Calculated properties

TASK gives oxygen vacancy near the a-HfO2/a-InGaZn4O7 interface (4.0 Å from interface 2 in a-InGaZn4O7, coordinated by 1 Ga and 2 Zn) (remark: one site in one model; a metastable level in HSE06; the glass itself may hold the carrier; the same calculation in HSE06 missed its lab check) a (+1/0) charge transition level above the a-InGaZn4O7 VBM of 1.51 eV.
r²SCAN predicts that oxygen vacancy near the a-Al2O3/a-InGaZn4O7 interface (at a depth of 6.4 Å in amorphous InGaZn4O7 from interface 1, with 1 Ga, 1 In and 2 Zn nearest neighbors) (remark: one site in one model; the glass itself may hold the carrier; not converged with the cell's size; a lower structure may be missing; the same calculation in HSE06 missed its lab check) has a (+2/0) charge transition level above the a-InGaZn4O7 VBM of 1.24 eV.